DFT results

Within r2SCAN+rVV10, the reaction O-H* + Ru(tmm)(CO)3 → O-Ru(CO)3(tmm·H)* (Ru(tmm)(CO)3 = tricarbonyl(trimethylenemethane)ruthenium) at a full inhibitor layer of benzoic acid (bound by PhCOOH + OH* → C7H5O2* + H2O; 0.7 per nm²) on methylated amorphous SiO2 (a model of SiOCH), with 2.8 Si-CH3 and 1.4 OH per nm² (1.45 nm² cell) (remark: one patch of a glass that a learned potential made; the slab may have a lower form) is found to have a Bader charge of the reacting O atom at the transition state of -1.44 e, a Bader charge of the reacting H atom at the transition state of 0.49 e, a Bader charge of the reacting Ru atom at the transition state of 1.01 e and a Bader charge of the reacting C atom at the transition state of -0.19 e.